DFT results

According to DFT-r2SCAN, the point defect Au<sub>Ga</sub> in Ga<sub>7</sub>AlAs<sub>8</sub> [F-43m] (ordered compound, not a random alloy, Wyckoff site 4a, 4 × As at d<sub>avg</sub> = 2.46 Å) (remark: the spin is unsure; this charge state isn't settled) has an Au site-projected magnetic moment inside the PAW augmentation sphere, defect charge 0 of 0.26 μB.